Simulation summary

- SnSi$_7$ (space group No. 160), biaxial ε$_∥$ = +2%, (0001) plane: PET-OMAD-S (machine-learned potential) energy difference ΔE with respect to the unstrained lattice 8.588 meV/atom, direction-averaged in-plane stress σ$_{ip}$ (positive for tension) 3.112 GPa
- stishovite (SiO2) (space group P42/mnm), +2.4% shear strain between [100] and [001]: non-SCC DFTB (tight binding) energy difference ΔE with respect to the unstrained lattice 3.786 meV/atom, shear stress component 6.754 GPa